Computed values

the Bethe-Salpeter equation (on r²SCAN's bands, from HSE06's gap) run on Sc2Hf5O13 (space group #1), gap: HSE06 finished: photon energy of the first bright exciton (counted from HSE06's gap) = 5.52 eV
the Bethe-Salpeter equation (on r²SCAN's bands, from HSE06's gap) run on ordered NaTa0.5Nb0.5O3 (space group #146), gap: HSE06 finished: photon energy of the first bright exciton (counted from HSE06's gap) = 4.40 eV
the Bethe-Salpeter equation (on r²SCAN's bands, from HSE06's gap) run on Cs2TiI6 (space group Fm-3m), gap: HSE06 finished: photon energy of the first bright exciton (counted from HSE06's gap) = 1.43 eV
the Bethe-Salpeter equation (on r²SCAN's bands, from HSE06's gap) run on NaH2PO4 (space group #43), gap: HSE06 finished: photon energy of the first bright exciton (counted from HSE06's gap) = 6.46 eV
the Bethe-Salpeter equation (on r²SCAN's bands, from HSE06's gap) run on Cs3OCl (space group R-3), gap: HSE06 finished: photon energy of the first bright exciton (counted from HSE06's gap) = 2.09 eV